First-principles data

The H-S pair (interstitial H and S on Ru's site) in Ru in P63/mmc (96-site supercell, 2.17 Å apart, sharing no host neighbours, H beside 3 Ru) was studied in r²SCAN, where its change in the relaxation volume on pairing equals 1.3 Å³, its largest displacement of a host atom equals 0.09 Å, its Bader charge of H equals -0.20 e, its shortest H-Ru distance equals 1.77 Å, its Bader charge of S equals -0.50 e and its shortest S-Ru distance equals 2.30 Å. Within r²SCAN, the substitutional-interstitial Ru-C pair (Ru on the Mo site) in Mo in Im-3m (2.11 Å pair in a 108-site cell, 4 host atoms common to both first shells, C–Mo coordination number 5) is found to have a change in the relaxation volume on pairing of 0.2 Å³, a largest displacement of a host atom of 0.38 Å, a Bader charge of Ru of -0.54 e, a shortest Ru-Mo distance of 2.77 Å, a displacement of Ru off the lattice site of 0.07 Å and a Bader charge of C of -1.38 e. The Ni-N pair (Ni on Cu's site and interstitial N) in Cu in Fm-3m (108-site supercell, 4.04 Å apart, sharing 1 host neighbour, N beside 6 Cu) was studied in r²SCAN, where its change in the relaxation volume on pairing equals -0.1 Å³, its largest displacement of a host atom equals 0.13 Å, its Bader charge of Ni equals -0.06 e, its shortest Ni-Cu distance equals 2.46 Å, its displacement of Ni off the lattice site equals 0.04 Å and its Bader charge of N equals -1.20 e.